DFT results

cesium potassium antimonide (CsKSb) [No. 62] was studied in Slack's formula on r2SCAN+rVV10's elastic constants, where its κ_L (Slack, 300 K) equals 0.4 W/m-K.

Within r2SCAN+rVV10, KBaPrTeS₂ [No. 63] is found to have a density of 4.40 g/cm3 and an energy relative to the most stable decomposition products of 162 meV per atom.

Within r2SCAN+rVV10, gallium aluminum telluride (GaAlTe₅) [No. 8] is found to have a calculated E_g of 0.78 eV.

Within Meep, on r2SCAN+D4 with the gap of HSE06, SbOF [No. 14] (gap: HSE06, wavelength: 193, period: 100, width: 30, height: 150) is found to have a wire-grid polarizer extinction ratio at 193 nm of 24.5 dB and a wire-grid polarizer transmittance at 193 nm of 33 %.

Within r2SCAN+rVV10, yttrium bismuth telluride (YBiTe) [No. 139] is found to have a cell volume per atom of 29.6 Å^3/atom.

lithium gold aluminum antimonide (Li₂AuAlSb₂) [No. 33] was studied in HSE, where its net magnetization equals 0.00 μ_B/atom.

magnesium beryllium sulfide (MgBeS₂) [No. 33] was studied in r2SCAN+rVV10, where its K_0 equals 77 GPa.

Within r²SCAN, Nb₆GeSb [No. 200] is found to have a net magnetization of 0.00 μ_B/atom.